At the DFT (r2SCAN) level, Re4 Ta1 Zr3 (Im-3m) shows a formation energy of -0.29 eV per atom.

At the DFT (r2SCAN) level, Al2 Ca2 H2 O8 Si1 (I-42m) shows a density of 2.83 g/cm³, an energy above competing phases of -2 meV/atom and a cohesive energy of 5.78 eV/atom. In the lab, Al2 Ca2 H2 O8 Si1 (bicchulite, I-43m) shows a density of 2.75 g/cm³ (synthetic, specific gravity).

According to DFT (r2SCAN), Fe11CoB24 (Cmc21) has a density of 6.07 g/cm³, an energy above competing phases of 52 meV/atom, a cohesive energy of 5.81 eV/atom and a states at Fermi level of 0.18 per eV per atom.

According to r2SCAN+U, magnesium ferrite (Fd-3m) has a largest atomic moment of 4.03 μB, a magnetisation of 0.00 T and a lead of parallel spins over the best other order of -2.3 meV per magnetic atom. In experiments on it, the ordered moment is 2.48 μB (spinel, for Fe, Fe3+ on octahedral B site, 14 mol% Mg on A sites, neutron diffraction) and the saturation magnetisation is 0.14 T (spinel, 293 K).